Computed values

Crystal & System & Theory & Remark & Result \\
\hline
Si–O bond cleavage in Si(OSiH$_{3}$)$_{2}$(OH)-OH (a cluster model of SiO$_{2}$) by aqueous F⁻ in the presence of NH$_{4}$⁺ & explicit solvation by 3 extra waters, 1 molar etchant in preassociated form, associative channel & ωB97M-V/SMD//B3LYP-D4 & this method missed its lab check & electronic energy of the third transition state relative to the separated reactants (Si-O breaks and H transfer) -8.8 kJ/mol; electronic energy of the product complex relative to the separated reactants -45.5 kJ/mol \\
oxidation of the In–P bond in In(OH)$_{2}$(H$_{2}$O)-PH$_{2}$ (a cluster model of InP) by aqueous H$_{2}$O$_{2}$ in the presence of H$_{3}$O⁺ & nonconcerted oxidation, 3 additional explicit H₂O, 1 M preformed etchant complex & ωB97M-V/SMD//B3LYP-D4 & this method missed its lab check; includes the metal's uptake of water; the metal may hold too few waters & electronic energy of the third transition state relative to the separated reactants (In-O forms and In-P breaks) -408.6 kJ/mol \\
aqueous-phase Si-N cleavage by HF + HCl in Si(NH$_{2}$)(OH)$_{2}$-NHSiH$_{3}$ (SiN cluster model) & explicit solvation by 3 extra waters, 1 molar etchant in preassociated form, associative channel & ωB97M-V/SMD//B3LYP-D4 & this method missed its lab check; no saddle was found, so a constrained structure stands in for it & electronic energy of the third transition state relative to the separated reactants (Si-N breaks) -127.3 kJ/mol \\